Calculated properties

Formula & Method & Remark & log10(kd/s⁻¹) for desorption at 200 °C & log10(kd/s⁻¹) for desorption at 300 °C & log10(kd/s⁻¹) for desorption at 400 °C \\
\hline
AlCpCl2 adsorbed on Al/Cu-terminated θ-CuAl2(101) & detailed balance with unit sticking on rev-vdW-DF2 & this method missed its lab check on binding energies & -0.1 & 2.8 & 4.9 \\
CH3 on Al-terminated ZrAl3(110) with the ZrAl₃-type (D0₂₃) structure & detailed balance with unit sticking on rev-vdW-DF2 & this method missed its lab check on binding energies & -6.6 & -2.8 & -0.2 \\